Calculated properties

cubic BaInO3 (#221), aluminum substitutional on indium, substituted fraction x = 1/7 by DFT (r2SCAN) → density of states within about 0.4 eV of the Fermi level 0.862 states/eV per atom